First-principles data

H-capped Si(111) (one H per first-layer Si) functionalized with 0.9 I per nm² by displacement of H, recoil ejection of I from the surface, kick along the outward normal to the I atom, which has 1 I-Si bond to the surface and is outermost, 1.15 nm² cell at 0 K
functional: r²SCAN
pre-recoil I–Si bond distance between the kicked species and the surface: 2.49 Å
pre-recoil Bader charge QB of the I that receives the kick: -0.53 e